compound; space group; theory; remark; calculated electronic band gap [eV]
Co3CuAl2; P4mm; hybrid DFT (HSE06); doubtful: it relaxed to a cell whose proportions differ from the given one's by over 8%; 0.00